We ran PBEsol+SOC on Co$_{5}$PdCu$_{2}$O$_{2}$ (I4/mmm) (remark: doubtful: the cell and its end members may not have kept one structure) and found that its enthalpy of mixing ΔH$_{mix}$ from the Pm$\bar{3}$m end members Pd$_{3}$CuO and Co$_{3}$CuO is 0.334 meV/atom.